DFT results

AM05 predicts that antifluorite Ir2P has a DOS near E_F (about ±0.2 eV) of 0.296 states/eV per atom, a ⟨v_F⟩ of 9.998 10⁵ m/s, a VRH shear modulus G of 104.6 GPa, a Young's modulus (Voigt–Reuss–Hill average) of 282.0 GPa, a C11 of 640.8 GPa and a C12 of 144.8 GPa.